Calculated properties

When the C-decorated 52.2° Σ75 (3 $\bar{4}$ 0)/(2 $\bar{1}$1 10) asymmetric GB of CsCl-structured NiAl (lowest arrangement found, 1.63 solute atoms per nm²) is calculated with DFT (PBEsol) (remark: not checked against measurements; the solute changed the boundary's structure), the mean segregation energy E$_{seg}$ per solute atom referenced to the lowest-energy site in bulk NiAl (negative = favorable) is -1.90 eV.